Task: estimate the r2SCAN result for monolayer TaOF₂ (NbOI₂ type) (relaxed from a polar start) (remark: not checked against measurements; it has no polar well).
Answer: lattice constant along the metal–oxygen chains 3.829 Å, halogen-bridged-axis lattice constant 5.887 Å, vertical distance between the topmost and bottommost atoms 3.19 Å and metal dimerization Δ = d_long − d_short of the M–M distances across the halogen bridges 0.542 Å

Task: estimate the HSE06 on r2SCAN geometries result for a Ga atom (bonded to 5 O at 1.85 to 2.07 Å) (the higher in coupling of 2 such) in amorphous GaZnO_x (Ga/Zn = 5/1) (defect-free, quenched sample 6) (remark: such values missed their lab check; a learned potential made the glass; the sign means little, as η is near 1).
Answer: ⁷¹Ga QCC (C_Q) 8.0 MHz

Task: estimate the r2SCAN on r2SCAN+rVV10 geometries result for the reaction Si-N + HBr → Si-Br + H-N of one molecule with one Si-N bond in silicon-rich a-SiN:H ([H] = 13 at.%, cell composition Si₅₂N₅₆H₁₆) (at one 1.78 Å bond picked for a low transition state, with the attacked Si bonded to 3 N and 1 Si, and the leaving N to 3 Si at angles of 103° and 113° to the bond) (remark: not checked against measurements; the glass is a bond-switching model).
Answer: energy of the pre-reaction complex relative to the gas-phase molecule and the bare glass 0.04 eV

Task: estimate the PBEsol result for cubic CoAl intermetallic (space group Pm3̄m, #221) (in uniaxial strain normal to (111), lateral lattice held).
Answer: true stress σ at a tensile strain of 18% 32.1 GPa, true stress σ at a tensile strain of 21% 33.1 GPa, true stress σ at a tensile strain of 24% 33.6 GPa, true stress σ at a tensile strain of 27% 33.7 GPa, true stress σ at a tensile strain of 30% 33.7 GPa and true stress σ at a tensile strain of 33% 33.4 GPa

Q: What does r2SCAN+rVV10 give for the etch step (*Si)CH3 + *Si-H → *Si-*Si + CH4(g) (CH4 leaving, with a neighbour's H; once the site has reacted with 2 H2) on 4H-SiC(000-1), with one H on each top C atom (0.98 nm² cell) (remark: on the hexagonally stacked one of this polytype's two terraces)?
A: The ΔZPE for the barrier (transition state minus initial state) is -0.17 eV.

Q: What does r2SCAN give for an interstitial Y atom in a-SiO₂ with an OH:Si ratio of 1:6 (charge 0, mean over cells' lowest sites) (remark: this method missed its lab check; the glass is a bond-switching model)?
A: The nearest-neighbour distance from Y is 2.09 Å.

Q: What does PBEsol give for the band of the antisymmetric Ga-O stretch of O bonded to three Ga and Zn (mixed with the Zn-O stretch of O bonded to three Ga and Zn; one mode per cell) at the reacting site before the step O-GaMe2* + H2O → O-GaMe(OH)* + CH4 (earlier: GaMe3 binds at O-H and loses Me as CH4) on amorphous InGaZnO₄ with a surface OH density of 6.9 nm⁻² (1.2 nm² cell) (remark: not checked against measurements; one small patch, and a learned potential made the glass; noisy force constants; less sure, as it couples to atoms that were held)?
A: The infrared band strength per cell for out-of-plane polarisation is 4.2 km/mol.

Task: estimate the PBEsol ΔSCF on r2SCAN geometries result for Ga on Zr's site next to Si on Zr's site in monoclinic ZrO2 (space group P21/c) (charge -1, atom: Ga with 6 O at 1.92 to 2.09 Å, part of the defect) (remark: such values missed their lab check, which had only other elements).
Answer: Ga 2p binding energy minus that of gallium substituting for zirconium in charge state -1 -0.07 eV

Q: What does HSE06 on r2SCAN geometries give for the O vacancy at the threading screw (c-type) dislocation in ZnO (space group P63mc) (Burgers vector [0001], line along [0001], lowest core structure found, one defect per 10.4 Å of line) (remark: the same calculation in r2SCAN missed its lab check in Si)?
A: The defect–dislocation interaction energy, attraction counted as positive, Fermi energy 0.39 eV above the valence band edge is 2.64 eV and the defect–dislocation interaction energy, attraction counted as positive, Fermi energy 2.42 eV above the valence band edge is 1.69 eV.

Task: estimate the r2SCAN result for cubic RuSi (ruthenium silicide) (space group Pm3̄m, #221) (in tension along [210], other stresses relaxed) (remark: past the first instability in r2SCAN).
Answer: lateral strain ε_lat parallel to [001] at 7.5% axial extension -0.7 %, lateral strain ε_lat parallel to [001] at 10% axial extension -0.9 %, lateral strain ε_lat parallel to [001] at 12.5% axial extension -1.2 %, lateral strain ε_lat parallel to [001] at 15% axial extension -1.5 %, lateral strain ε_lat parallel to [001] at 17.5% axial extension -1.9 % and lateral strain ε_lat parallel to [001] at 20% axial extension -2.1 %

Task: estimate the result of a mean-field microkinetic model on r2SCAN+rVV10//rev-vdW-DF2 (worse than guessing on published processes) for thermal ALD of Al3Ti on Al-terminated Al3Ti(110) from Ti(CH3)Cl3, then AlH3(N(CH3)3) (doses: 10 Pa for 2 s then 100 Pa for 10 s, with 5 s purges) (remark: this model missed its lab check; growth from the precursor alone may be false; the model has no sink for the precursor's carbon, so any that stays limits growth; saturation is unsure, as dense layers rebuild the surface; the cycles deposit an excess of the co-reactant's metal, off the film's composition, with solid AlN favoured; the amount may depend on the film's assumed reach; the co-reactant alone keeps depositing its own metal; not yet steady).
Answer: net Al GPC at 300 °C 1.2e+06 atoms/nm² and net Ti GPC at 300 °C 4.2 atoms/nm²

Q: What does ωB97M-V//r2SCAN+rVV10 give for C2H4 adsorbed on bare bixbyite Y2O3(111) (coverage 0.52 per nm², intact)?
A: The energy of adsorption, negative when adsorption is favorable is -0.63 eV.

Q: What does PBE0-D3(BJ)//ωB97X-D3(BJ) give for the gas-phase dissociative electron attachment e⁻ + S(OiPr)2 → S(OiPr)⁻ + OiPr (remark: not checked against measurements)?
A: The Eth (thermochemical, 0 K) is 1.10 eV.

Q: What does HSE06 give for Mg replacing Al complexed with Y replacing Al in alpha-Al₂O₃ (charge +2, spin 3/2, about C1 symmetry, nucleus: Mg with 5 O at 1.89 to 2.41 Å, part of the defect, 2.52 Å from the atom with the most spin) (remark: the isotropic part lacks core polarization)?
A: The principal value of A(²⁵Mg) with the lowest magnitude is 1.43 MHz, the magnesium-25 hyperfine interaction along the principal axis of second-strongest coupling is 1.58 MHz and the ²⁵Mg HFC principal component Aii (largest in magnitude) is 1.63 MHz.

Task: estimate the rev-vdW-DF2 result for an ordered monolayer of the thiol C11H24OS (R-SH → RS* + H*, R = 11-hydroxyundecyl, H* on a surface anion) on bare rutile TiO2(110) (5.23 molecules per nm², 2 per cell) (remark: this kind of calculation missed its lab check; sensitive to the slab's thickness; not every molecule is bonded to the surface; protons moved, so the layer isn't quite the equation's product).
Answer: monolayer thickness (top atom of the uncoated surface to top atom of the molecules, excluding H) 15.3 Å

Task: estimate the r2SCAN result for an O vacancy near the interface of amorphous La2O3 on amorphous HfO2 (3.2 Å into the amorphous HfO2 from interface 1, at a site bonded to 4 Hf) (remark: one site in one model; the glass itself may hold the carrier; the defect moves or rebonds away from this site; not converged with the cell's size; a lower structure may be missing; the same calculation in HSE06 missed its lab check).
Answer: defect level (+2/0) above EV of a-La₂O₃ 3.24 eV

Q: What does HSE06 ΔSCF on r2SCAN+rVV10 geometries give for a C atom (in C2H5Zn; bonded to 2 H, C and Zn) of reacted ZnEt2 (split into C2H5Zn (on Ge) and C2H5 (on Si)) on pristine Si₀.₅Ge₀.₅(100) with buckled dimers in a p(2×2) arrangement (coverage 0.82 per nm²) (remark: not checked against measurements; one random arrangement of the alloy; other products may be lower)?
A: The CLS of C 1s relative to C bonded to 2 H, C and Zn in diethylzinc vapour is -0.69 eV.

Q: What does r2SCAN give for an O atom (bonded to 2 Ga and 2 Zn; 3.65 Å from the defect) at interstitial H (charge -1; as H on metal; nearest metals Ga at 1.6 Å, Ga at 2.7 Å, Zn at 2.8 Å, Zn at 3.0 Å and Ga at 3.0 Å) in amorphous GaZnO_x (Ga/Zn = 2/1) (remark: not checked against measurements; a learned potential made the glass; usually not the lowest form at this charge; includes a lasting rearrangement of the glass; without the cell's charged background, about 0.2 eV higher per unit of positive charge; with the core hole its sign may differ)?
A: The O 1s binding energy shift in the initial-state approximation, relative to the O mean in the pristine film is -0.08 eV and the O 1s binding energy shift in the initial-state approximation, relative to the same atom without the defect is -0.01 eV.

Q: What does r2SCAN give for an In atom (bonded to 5 O; to 6 O without the defect; 2.77 Å from the defect) at an O vacancy holding two H (charge 0; as two H on metals; the missing O was bonded to 2 In, 1 Ga and 1 Zn; nearest metals Zn at 1.7 Å, Ga at 2.0 Å, In at 2.8 Å, In at 2.8 Å and In at 3.2 Å) in In-Ga-Zn oxide (amorphous, 3:2:1 metal atomic ratio) (remark: such values missed their lab check, which had only other elements; a learned potential made the glass; includes a lasting rearrangement of the glass; the sign means little, as η is near 1)?
A: The indium-115 quadrupolar coupling C_Q is 202 MHz and the electric-field-gradient (EFG) asymmetry η is 0.92.

Q: What does RPBE//rev-vdW-DF2 give for the reaction MoO2Cl2* → MoO2Cl* + Cl* on Si-terminated Mo3Si(110) precovered with 5.9 I per nm² (1.35 nm² cell) (remark: the barrier may be far too high, as the path may not begin at the reactant's lowest pose; the layer rearranges into a higher form than its reference, and a lower one may exist)?
A: The apparent activation barrier, referenced to the gas-phase reactant is 2.87 eV.

Task: estimate the r2SCAN+rVV10 result for a 4-atom Mn cluster on Ru(0001), with a full layer of H in fcc hollows (lowest flat-lying form).
Answer: d_min(Mn-Mn) in the cluster 2.62 Å, shortest bond length to surface H 1.97 Å, total Bader charge of the cluster 2.19 e, sum of the Hirshfeld spin moments of the cluster atoms 0.3 Bohr magnetons and energy to detach the cluster from the support with its shape held frozen (positive if bound) 8.56 eV

Q: What does r2SCAN+rVV10 give for one H2 molecule in vitreous LaAlO₃ (at one cell's lowest site, centred 2.44 Å from the nearest atom of the undisturbed glass, closest contact H to O 2.28 Å, at rest) (remark: a learned potential made the glass; a structure isn't fully relaxed)?
A: The net Bader charge on the molecule is -0.03 e, the intramolecular bond distance is 0.752 Å, the maximum displacement d_max of any glass atom is 0.11 Å and the ΔE_strain of the amorphous host is 0.03 eV.

Task: estimate the HSE06-D3(BJ)//r2SCAN+rVV10 result for the reaction SiHCl2* → SiCl2* + H* (decomposition of an adsorbed fragment; the group's H moves to a surface Si atom that is three or more bonds from its site, and its Si atom bonds to a surface Si atom that is two bonds from its site) at the two atoms of one dimer (Si-SiHCl2 and Si-H) on Si(001)-(2×1) with no spectator adsorbates around the reaction site (2.36 nm² cell) (remark: not checked against measurements; the reference surface relaxed to a lower form).
Answer: reaction energy ΔE -0.82 eV

Task: estimate the ωB97X-D3(BJ) result for the reactant complex of the gas-phase protolysis Ti(N(CH3)2)3Cp + HCOOH → Ti(N(CH3)2)3(HCOO) + CpH (singlet).
Answer: entropy with respect to the infinitely separated reactants (298 K, 1 bar) -182.8 J/(mol K), r(N–H) for the extra bond linking the two reactants 1.57 Å, N-H Mayer bond order (extra bond between the reactants) 0.18 and Hirshfeld partial charge summed over the first reactant's atoms 0.15 e